TlSbP2S6 in P21
functional: r2SCAN+rVV10 and r2SCAN
remark: signs depend on the cell's orientation
piezoelectric stress coefficient (e34): 0.08 C/m²
piezoelectric stress coefficient (e36): -0.04 C/m²

tin(II) chloride phosphate (Sn2(PO4)Cl) in #40
functional: r2SCAN
remark: signs depend on the cell's orientation
piezoelectric stress coefficient (e15): 0.12 C/m²
piezoelectric stress coefficient (e24): -0.45 C/m²
piezoelectric stress coefficient (e31): 0.08 C/m²
piezoelectric stress coefficient (e32): -0.45 C/m²
piezoelectric stress coefficient (e33): -0.85 C/m²

lithium metasilicate (Li2SiO3) in #36
functional: r2SCAN
remark: signs depend on the cell's orientation
piezoelectric stress coefficient (e15): -0.10 C/m²
piezoelectric stress coefficient (e24): -0.16 C/m²
piezoelectric stress coefficient (e31): -0.26 C/m²
piezoelectric stress coefficient (e32): -0.30 C/m²
piezoelectric stress coefficient (e33): 1.23 C/m²

BaAu2SnSeS3 in P1
functional: r2SCAN+rVV10 and r2SCAN
remark: signs depend on the cell's orientation
piezoelectric stress coefficient (e11): 0.12 C/m²
piezoelectric stress coefficient (e12): 0.06 C/m²
piezoelectric stress coefficient (e13): -0.12 C/m²
piezoelectric stress coefficient (e14): 0.01 C/m²
piezoelectric stress coefficient (e15): 0.02 C/m²
piezoelectric stress coefficient (e16): -0.02 C/m²

MnGa2TeSe3 in P1
functional: r2SCAN+rVV10 and PBEsol+U
remark: signs depend on the cell's orientation
piezoelectric stress coefficient (e11): 0.04 C/m²
piezoelectric stress coefficient (e12): -0.01 C/m²
piezoelectric stress coefficient (e13): 0.00 C/m²
piezoelectric stress coefficient (e14): -0.04 C/m²
piezoelectric stress coefficient (e15): -0.03 C/m²
piezoelectric stress coefficient (e16): 0.00 C/m²

FeV(P2O7)2 in #1
functional: r2SCAN+U and HSE06
remark: signs depend on the cell's orientation
piezoelectric stress coefficient (e21): -0.06 C/m²
piezoelectric stress coefficient (e22): -0.01 C/m²
piezoelectric stress coefficient (e23): 0.02 C/m²
piezoelectric stress coefficient (e24): -0.16 C/m²
piezoelectric stress coefficient (e25): -0.02 C/m²
piezoelectric stress coefficient (e26): 0.03 C/m²

Ni2GaSbO6 in #146
functional: r2SCAN+U and HSE06
remark: signs depend on the cell's orientation
piezoelectric stress coefficient (e11): -0.08 C/m²
piezoelectric stress coefficient (e14): 0.05 C/m²
piezoelectric stress coefficient (e15): 0.55 C/m²
piezoelectric stress coefficient (e22): 0.24 C/m²
piezoelectric stress coefficient (e31): 0.35 C/m²
piezoelectric stress coefficient (e33): 0.15 C/m²

InGa3O6 in #8
functional: r2SCAN
remark: signs depend on the cell's orientation
piezoelectric stress coefficient (e31): 0.34 C/m²
piezoelectric stress coefficient (e32): 1.00 C/m²
piezoelectric stress coefficient (e33): 0.68 C/m²
piezoelectric stress coefficient (e35): -0.36 C/m²

Sb5O6(PO4) in #19
functional: r2SCAN
remark: signs depend on the cell's orientation
piezoelectric stress coefficient (e14): -0.28 C/m²
piezoelectric stress coefficient (e25): 0.08 C/m²
piezoelectric stress coefficient (e36): -0.20 C/m²

SrAg2SnSe3S in #1
functional: r2SCAN+rVV10 and r2SCAN
remark: signs depend on the cell's orientation
piezoelectric stress coefficient (e31): 0.05 C/m²
piezoelectric stress coefficient (e32): 0.03 C/m²
piezoelectric stress coefficient (e33): -0.01 C/m²
piezoelectric stress coefficient (e34): 0.09 C/m²
piezoelectric stress coefficient (e35): -0.10 C/m²
piezoelectric stress coefficient (e36): -0.10 C/m²

InSb(P2O7)2 in #33
functional: r2SCAN
remark: signs depend on the cell's orientation
piezoelectric stress coefficient (e15): -0.01 C/m²
piezoelectric stress coefficient (e24): 0.01 C/m²
piezoelectric stress coefficient (e31): 0.01 C/m²
piezoelectric stress coefficient (e32): 0.06 C/m²
piezoelectric stress coefficient (e33): 0.08 C/m²

Ba3Tm4O9 in #155
functional: r2SCAN
remark: signs depend on the cell's orientation
piezoelectric stress coefficient (e11): 0.07 C/m²
piezoelectric stress coefficient (e14): -0.18 C/m²

Y2TeO6 in #19
functional: r2SCAN
remark: signs depend on the cell's orientation
piezoelectric stress coefficient (e14): 0.19 C/m²
piezoelectric stress coefficient (e25): 0.39 C/m²
piezoelectric stress coefficient (e36): 0.11 C/m²

Lu4Zr3O12 in #1
functional: r2SCAN
remark: signs depend on the cell's orientation
piezoelectric stress coefficient (e31): -0.02 C/m²
piezoelectric stress coefficient (e32): -0.21 C/m²
piezoelectric stress coefficient (e33): -0.25 C/m²
piezoelectric stress coefficient (e34): 0.05 C/m²
piezoelectric stress coefficient (e35): 0.02 C/m²
piezoelectric stress coefficient (e36): -0.01 C/m²

SrGeTeO6 in P312
functional: r2SCAN
remark: signs depend on the cell's orientation
piezoelectric stress coefficient (e14): -0.07 C/m²
piezoelectric stress coefficient (e22): -0.07 C/m²

Gd7LuO12 in #24
functional: r2SCAN and HSE06
remark: signs depend on the cell's orientation
piezoelectric stress coefficient (e14): 0.00 C/m²
piezoelectric stress coefficient (e25): 0.00 C/m²
piezoelectric stress coefficient (e36): 0.01 C/m²

MgZnO2 in #156
functional: r2SCAN
remark: signs depend on the cell's orientation
piezoelectric stress coefficient (e15): 0.44 C/m²
piezoelectric stress coefficient (e22): -0.01 C/m²
piezoelectric stress coefficient (e31): 0.61 C/m²
piezoelectric stress coefficient (e33): -1.51 C/m²

Ga5As3Se3 in Pmm2
functional: r2SCAN+rVV10 and r2SCAN
remark: signs depend on the cell's orientation
piezoelectric stress coefficient (e15): -0.23 C/m²
piezoelectric stress coefficient (e24): -0.13 C/m²
piezoelectric stress coefficient (e31): -0.16 C/m²
piezoelectric stress coefficient (e32): 0.00 C/m²
piezoelectric stress coefficient (e33): -0.04 C/m²

SrBiO3 in #146
functional: r2SCAN
remark: signs depend on the cell's orientation
piezoelectric stress coefficient (e11): -0.30 C/m²
piezoelectric stress coefficient (e14): 0.46 C/m²
piezoelectric stress coefficient (e15): -0.05 C/m²
piezoelectric stress coefficient (e22): 1.05 C/m²
piezoelectric stress coefficient (e31): 0.43 C/m²
piezoelectric stress coefficient (e33): 0.50 C/m²

MgP3O9 in #9
functional: r2SCAN and HSE06
remark: signs depend on the cell's orientation
piezoelectric stress coefficient (e31): -0.37 C/m²
piezoelectric stress coefficient (e32): -0.62 C/m²
piezoelectric stress coefficient (e33): -0.09 C/m²
piezoelectric stress coefficient (e35): 0.10 C/m²

ZrIrSb in F-43m
functional: r2SCAN
remark: signs depend on the cell's orientation
piezoelectric stress coefficient (e14): -0.25 C/m²

GaSe2 in #1
functional: r2SCAN+rVV10 and r2SCAN
remark: signs depend on the cell's orientation
piezoelectric stress coefficient (e31): -0.16 C/m²
piezoelectric stress coefficient (e32): -0.68 C/m²
piezoelectric stress coefficient (e33): -0.33 C/m²
piezoelectric stress coefficient (e34): 0.21 C/m²
piezoelectric stress coefficient (e35): 0.08 C/m²
piezoelectric stress coefficient (e36): -0.16 C/m²

Mg2ZnSeS2 in #36
functional: r2SCAN
remark: signs depend on the cell's orientation
piezoelectric stress coefficient (e15): -0.18 C/m²
piezoelectric stress coefficient (e24): -0.16 C/m²
piezoelectric stress coefficient (e31): -0.19 C/m²
piezoelectric stress coefficient (e32): -0.18 C/m²
piezoelectric stress coefficient (e33): 0.37 C/m²

stannite Cu2HgGeS4 in #121
functional: r2SCAN
remark: signs depend on the cell's orientation
piezoelectric stress coefficient (e14): -0.50 C/m²
piezoelectric stress coefficient (e36): -0.13 C/m²